DFT results

We ran r2SCAN+rVV10 on RhSbS$_4$ in C2/m (T/K = 600) and found that its lattice thermal conductivity within one 100 nm grain (a) is 0.98 W/(m K), its lattice thermal conductivity within one 100 nm grain (b) is 12 W/(m K) and its lattice thermal conductivity within one 100 nm grain (c) is 10 W/(m K).
When GdV(PO$_4$)$_2$ in C2 (T/K = 600) is calculated with r2SCAN+U, the lattice thermal conductivity within one 100 nm grain (a) is 1.5 W/(m K), the lattice thermal conductivity within one 100 nm grain (b) is 2.2 W/(m K) and the lattice thermal conductivity within one 100 nm grain (c) is 1.5 W/(m K).
We ran r2SCAN+rVV10 on Ba$_3$Sb$_2$S$_7$ in C2/c (T/K = 300) and found that its lattice thermal conductivity within one 100 nm grain (a) is 0.77 W/(m K), its lattice thermal conductivity within one 100 nm grain (b) is 0.77 W/(m K) and its lattice thermal conductivity within one 100 nm grain (c) is 0.83 W/(m K).
When Ca$_2$NiMnO$_6$ in P312 (T/K = 300) is calculated with r2SCAN+U, the lattice thermal conductivity within one 100 nm grain (a) is 4.5 W/(m K), the lattice thermal conductivity within one 100 nm grain (b) is 4.5 W/(m K) and the lattice thermal conductivity within one 100 nm grain (c) is 25 W/(m K).